Calculated properties

α-cristobalite SiO2(101) with 4.9 single silanols per nm², band of the Hf-O stretch of OH bonded to Hf (one mode per cell) at the reacting site after the step Hf-O-H* + AlMe3 → Hf-O-AlMe2* + CH4 (earlier: HfCl4 binds at O-H and loses Cl as HCl, then H2O replaces the grafted group's Cl with OH, releasing HCl (three times)), 1.6 nm² cell | DFT (PBEsol) (remark: the product may have lower forms) | mean length of the stretching bonds: 1.979 Å